{"compound": "4H-SiC(000-1) surface with every top-layer C capped by one H, after 6.1 H per nm² are exchanged for F", "system": "removal of one surface atom as SiF(g), simulation cell with a 0.98 nm² cross-section parallel to the surface", "method": "r²SCAN+rVV10", "remark": "not checked against measurements; a rebuilt layer, which a real surface needn't reach; an upper bound; on the hexagonally stacked one of this polytype's two terraces", "removal energy of the most easily removed site found, with surface species providing any ligands [eV]": 8.91}
{"compound": "initially clean Si(111)-(2×2) adatom–rest-atom surface after adsorption of 5.2 I atoms per nm²", "system": "removal of one surface atom as SiI4(g), simulation cell with a 1.53 nm² cross-section parallel to the surface", "method": "r²SCAN+rVV10", "remark": "not checked against measurements; a rebuilt layer, which a real surface needn't reach; an upper bound", "removal energy of the most easily removed site found, with surface species providing any ligands [eV]": 6.69}
{"compound": "initially bare Rh(111), after adsorbing 12.1 S per nm²", "system": "removal of one surface atom as Rh(g), 0.75 nm² cell", "method": "rev-vdW-DF2//r²SCAN+rVV10", "remark": "not checked against measurements; a rebuilt layer, which a real surface needn't reach; an upper bound; r2SCAN+rVV10's magnetism here may be an artefact", "removal energy of the most easily removed site found, with surface species providing any ligands [eV]": 6.71}
{"compound": "initially bare InP(110), after adsorbing 2.7 Br per nm²", "system": "removal of one surface atom as PBr3(g), 1.47 nm² cell", "method": "rev-vdW-DF2//r²SCAN+rVV10", "remark": "not checked against measurements; a rebuilt layer, which a real surface needn't reach; an upper bound", "removal energy of the most easily removed site found, with surface species providing any ligands [eV]": 3.98}
{"compound": "Br-covered Al(100) at a coverage of 9.4 Br atoms/nm², starting from the clean surface", "system": "removal of one surface atom as AlBr3(g), simulation cell with a 1.27 nm² cross-section parallel to the surface", "method": "rev-vdW-DF2//r²SCAN+rVV10", "remark": "not checked against measurements; a rebuilt layer, which a real surface needn't reach; an upper bound", "removal energy of the most easily removed site found, with surface species providing any ligands [eV]": 1.02}
{"compound": "restructured a-Ta2O5 with OH groups after adsorption of 4.7 HCl molecules per nm²", "system": "removal of one surface atom as H2O(g), simulation cell with a 1.27 nm² cross-section parallel to the surface", "method": "HSE06//r²SCAN+rVV10", "remark": "not checked against measurements; a rebuilt layer, which a real surface needn't reach; an upper bound; one patch of a glass that a learned potential made; the starting surface has a lower form", "removal energy of the most easily removed site found, with surface species providing any ligands [eV]": 0.58}
{"compound": "HCl-dosed β-Si3N4(10-10) with 4.5 nm⁻² NH2 and 4.5 nm⁻² NH, at HCl coverage 4.5 nm⁻²", "system": "removal of one surface atom as NH3(g), simulation cell with a 1.32 nm² cross-section parallel to the surface", "method": "r²SCAN+rVV10", "remark": "not checked against measurements; an upper bound", "removal energy of the most easily removed site found, with surface species providing any ligands [eV]": 1.54}
{"compound": "Br-covered Pd(111) at a coverage of 7.6 Br atoms/nm², starting from the clean surface", "system": "removal of one surface atom as Pd(g), simulation cell with a 0.79 nm² cross-section parallel to the surface", "method": "r²SCAN+rVV10", "remark": "not checked against measurements; a rebuilt layer, which a real surface needn't reach; an upper bound; its electronic state is in doubt; r2SCAN+rVV10's magnetism here may be an artefact", "removal energy of the most easily removed site found, with surface species providing any ligands [eV]": 4.83}